Calculated properties

With r2SCAN meta-GGA, we obtain for YPd7Sb2 [I4/mmm] a formation energy of -0.6 eV per atom.
With r²SCAN+rVV10, we obtain for Rb$_{4}$ScNp$_{3}$S$_{8}$ [R$\bar{3}$m] a formation energy of -1.9 eV per atom.
Calculations on Y$_{3}$Zn$_{2}$In$_{9}$ [Immm] with r2SCAN meta-GGA yield a formation energy of -0.3 eV per atom.
Calculations on AgIn$_{3}$ [Pm$\bar{3}$m] with r2SCAN meta-GGA yield a formation energy of 0.0 eV per atom.
With r²SCAN+rVV10, we obtain for C$_{26}$H$_{36}$CoN$_{2}$O$_{14}$ [P$\bar{1}$] a formation energy of -0.5 eV per atom.
Calculations on Fe$_{3}$Ge [I4/mmm] with r2SCAN meta-GGA yield a formation energy of 0.0 eV per atom.
Calculations on Y$_{5}$Ag$_{2}$In [I4/mcm] with r2SCAN meta-GGA yield a formation energy of -0.3 eV per atom.
Calculations on ScTi2ZnC [P4/mmm] with r2SCAN meta-GGA yield a formation energy of -0.5 eV per atom.
With r2SCAN meta-GGA, we obtain for Sc$_{4}$Rh$_{3}$Ge [Pmmm] a formation energy of -1.0 eV per atom.
Calculations on Tl$_{4}$Mn$_{3}$Cl$_{10}$ [I4/mmm] with r²SCAN+U+rVV10 yield a formation energy of -1.4 eV per atom.
Calculations on Ti$_{4}$C$_{3}$S [P6$_{3}$/mmc] with r2SCAN meta-GGA yield a formation energy of -1.2 eV per atom.
Calculations on Dy7C2OI12 [P-1] with r²SCAN+rVV10 yield a formation energy of -1.7 eV per atom.